compound, symmetry, functional, result
Tl3Bi3ZrTe8, "R-3m, no. 166", r²SCAN+rVV10, principal EFG component Vzz at the Zr site 0.186 ×10²¹ V/m²; Zr quadrupolar asymmetry parameter ηQ 0.00; magnitude of the Zr quadrupole coupling constant 0.792 MHz; position of the highest-frequency peak in the zirconium NQR spectrum 0.238 MHz
C14H18Br2N2S2, P-1, r²SCAN+rVV10, principal EFG component Vzz at the N site -7.72 ×10²¹ V/m²; N quadrupolar asymmetry parameter ηQ 0.01; magnitude of the N quadrupole coupling constant 3.82 MHz; position of the highest-frequency peak in the nitrogen NQR spectrum 2.87 MHz; principal EFG component Vzz at the S site 16.3 ×10²¹ V/m²; S quadrupolar asymmetry parameter ηQ 0.61
BaMg3Au, "Pm-3m, no. 221", r²SCAN, principal EFG component Vzz at the Ba site 0.00 ×10²¹ V/m²; principal EFG component Vzz at the Mg site -3.55 ×10²¹ V/m²; Mg quadrupolar asymmetry parameter ηQ 0.00; magnitude of the Mg quadrupole coupling constant 17.1 MHz; position of the highest-frequency peak in the magnesium NQR spectrum 5.12 MHz; principal EFG component Vzz at the Au site 0.00 ×10²¹ V/m²
NaTl3Mo2O8, P-3m1, r²SCAN, principal EFG component Vzz at the Na site -0.75 ×10²¹ V/m²; Na quadrupolar asymmetry parameter ηQ 0.00; magnitude of the Na quadrupole coupling constant 1.90 MHz; position of the highest-frequency peak in the sodium NQR spectrum 0.949 MHz; principal EFG component Vzz at the Mo site -1.32 ×10²¹ V/m²; Mo quadrupolar asymmetry parameter ηQ 0.00